Simulation summary

With r²SCAN, we obtain for a Pd(Al) center in Ga₇AlAs₈ [F4̄3m] (chemically ordered alloy) a dNN(Pd–As) at q = 0 of 2.42 Å, an off-center displacement of Pd (charge state 0) of 0.03 Å, a dNN(Pd–As) at q = -1 of 2.44 Å, an off-center displacement of Pd (charge state -1) of 0.05 Å, a dNN(Pd–As) at q = -2 of 2.42 Å and an off-center displacement of Pd (charge state -2) of 0.06 Å.
With DD-RSH-CAM, we obtain for a Pd(Ga) center in CuAu-ordered GaAlAs₂ (chemically ordered alloy) a dNN(Pd–As) at q = -2 of 2.44 Å and an off-center displacement of Pd (charge state -2) of 0.04 Å.
Calculations on a Pdᵢ center in As₂Se₃ [C2/m] with DD-RSH-CAM yield a dNN(Pd–As) at q = +2 of 2.43 Å, a dNN(Pd–As) at q = +1 of 2.48 Å and a dNN(Pd–As) at q = 0 of 2.42 Å.